{"formula": "ordered AlAs₀.₅P₀.₅", "sg": "P4̄m2, tetragonal", "xc": "PET-MAD-S 1.6+D3(BJ) (machine-learned potential)", "ΔE_mix vs. F4̄3m AlAs and F4̄3m AlP [meV atom⁻¹]": 7.368}